When the reaction C2H5S* + H2 → EtSH + H* at a full inhibitor layer of ethanethiol (bound by EtSH → C2H5S* + ½ H2; 6.3 per nm²) on pristine Ru(0001) (in-plane cell area 1.57 nm², pressure of the gas 10 Pa) is calculated with transition-state theory on optB88-vdW//r2SCAN+rVV10 (remark: r2SCAN+rVV10 missed its lab check on layers' densities and losses; a lower path may exist), the Arrhenius activation energy referenced to the adsorbed state at 250 °C is 0.84 eV, the log10(k/s⁻¹) from the adsorbed state at 250 °C is 1.7, the log10 of the reverse rate constant in s⁻¹ at 250 °C is 11.2 and the log10 of the reaction probability at 250 °C is -9.8.
We ran transition-state theory on HSE06-D3(BJ)//r2SCAN+rVV10 on the reaction MoO2Cl2 → MoO2Cl2* (in which the surface's O-Si bond parts) at a full inhibitor layer of (dimethylamino)trimethylsilane (bound by SiMe3(NMe2) → SiC3H9* + C2H6N*; 0.7 per nm²) on dried a-SiO2 with strained, exposed Si sites and 1.4 free OH/nm² (in-plane cell area 1.45 nm², pressure of the gas 10 Pa) (remark: not checked against measurements; an unconfirmed saddle; one patch of a glass that a learned potential made; the slab has a lower form; with estimated vibrations) and found that its Arrhenius activation energy referenced to the adsorbed state at 400 °C is 0.95 eV, its log10(k/s⁻¹) from the adsorbed state at 400 °C is 5.2, its log10 of the reverse rate constant in s⁻¹ at 400 °C is 0.8 and its log10 of the forward rate per site in s⁻¹ at 400 °C, ignoring the reverse reaction is -0.5.
We ran transition-state theory on ωB97M-V//r2SCAN+rVV10 on the reaction O-H* + Hf(NMe2)4 → O-Hf(NMe2)3* + HNMe2 (Hf(NMe2)4 = tetrakis(dimethylamido)hafnium) at a full inhibitor layer of butylphosphonic acid (bound by BuPO3H2 + OH* → PC4H10O3* + H2O; 3.3 per nm²), less one molecule per cell, on amorphous HfO2 surface with an OH density of 6.7 nm⁻² (in-plane cell area 1.19 nm², pressure of the gas 10 Pa) (remark: not checked against measurements; one patch of a glass that a learned potential made; with estimated vibrations) and found that its Arrhenius activation energy referenced to the adsorbed state at 250 °C is 0.02 eV, its log10(k/s⁻¹) from the adsorbed state at 250 °C is 8.4 and its log10 of the reaction probability at 250 °C is -0.6.
When the reaction F* + aniline → NHPh* + HF on F-covered TiN(111) with all sites of the next N plane occupied by F (in-plane cell area 0.93 nm², pressure of the gas 10 Pa) is calculated with transition-state theory on rev-vdW-DF2//r2SCAN+rVV10 (remark: this method missed its lab check on sticking probabilities), the Arrhenius activation energy referenced to the adsorbed state at 250 °C is 2.34 eV, the log10(k/s⁻¹) from the adsorbed state at 250 °C is -11.2, the log10 of the reverse rate constant in s⁻¹ at 250 °C is 1.4 and the log10 of the reaction probability at 250 °C is -24.5.
We ran transition-state theory on optB88-vdW//r2SCAN+rVV10 on the reaction MoCp2H2 → MoH(C5H5)2* + H* (MoCp2H2 = bis(cyclopentadienyl)dihydridomolybdenum) at a full inhibitor layer of aniline (bound by aniline → C6H6N* + ½ H2; 2.6 per nm²), less one molecule per cell, on bare Mo(110) (1.54 nm² cell, gas at 10 Pa) (remark: not checked against measurements; with estimated vibrations) and found that its Arrhenius activation energy referenced to the adsorbed state at 250 °C is 0.64 eV, its log10(k/s⁻¹) from the adsorbed state at 250 °C is 6.9, its log10 of the reverse rate constant in s⁻¹ at 250 °C is 7.5 and its log10 of the reaction probability at 250 °C is 0.0.
We ran transition-state theory on rev-vdW-DF2//r2SCAN+rVV10 on the reaction Ru(chd)(CO)3 → Ru(chd)(CO)2* + CO (Ru(chd)(CO)3 = tricarbonyl(1,3-cyclohexadiene)ruthenium) at a full inhibitor layer of butanal (bound by butanal → C4H8O*; 0.9 per nm²) on a-Si3N4 slab terminated by NH2 (4.3 nm⁻²) and NH (4.3 nm⁻²) (in-plane cell area 1.16 nm², pressure of the gas 10 Pa) (remark: not checked against measurements; an unconfirmed saddle; its edge-sharing tetrahedra may be unusually reactive; one patch of a glass that a learned potential made; the slab has a lower form; with estimated vibrations) and found that its Arrhenius activation energy referenced to the adsorbed state at 250 °C is 1.52 eV, its log10(k/s⁻¹) from the adsorbed state at 250 °C is -1.5, its log10 of the reverse rate constant in s⁻¹ at 250 °C is 6.4 and its log10 of the reaction probability at 250 °C is -14.0.
We ran transition-state theory on ωB97M-V//r2SCAN+rVV10 on the reaction O-H* + Hf(OtBu)4 → O-Hf(OtBu)3* + tBuOH (Hf(OtBu)4 = tetrakis(tert-butoxo)hafnium) on amorphous Al2O3 with 7.2 OH per nm² (2.22 nm² cell, gas at 10 Pa) (remark: r2SCAN+rVV10 missed its lab check on sticking probabilities; an approximate top, which may be no true saddle; includes a surface proton's move; one patch of a glass that a learned potential made; other bonds change too; the slab has a lower form) and found that its Arrhenius activation energy referenced to the adsorbed state at 250 °C is 0.18 eV and its log10(k/s⁻¹) from the adsorbed state at 250 °C is 10.5.
We ran transition-state theory on rev-vdW-DF2//r2SCAN+rVV10 on the reaction Ge2H6 → GeH2(GeH3)* + H* on bare Si(100), with buckled dimers (p(2×2)) (1.18 nm² cell, gas at 10 Pa) (remark: this method missed its lab check on sticking probabilities; a lower path may exist; with estimated vibrations) and found that its Arrhenius activation energy referenced to the adsorbed state at 250 °C is 0.27 eV, its log10(k/s⁻¹) from the adsorbed state at 250 °C is 11.4, its log10 of the reverse rate constant in s⁻¹ at 250 °C is -4.6 and its log10 of the reaction probability at 250 °C is 0.0.